First-principles data

1. isolated slab with 6 metal-atom layers built from bulk P21/c HfO<sub>2</sub> in the (-111) orientation, clean film with 2 Nd on the Hf sublattice and 1 O vacancy per cell (A = 44 Å²), Nd in the second-outermost cation layer: r²SCAN+rVV10 (remark: not checked against measurements) mean effective coordination number (ECoN) of Nd 7.1, mean Nd bond distance 2.367 Å, mean Nd Bader charge 2.15 e, minimum distance between neodymium atoms 3.63 Å, distance from the O vacancy to the nearest Nd atom 3.45 Å, average change in bond vectors far from the dopants 0.05 Å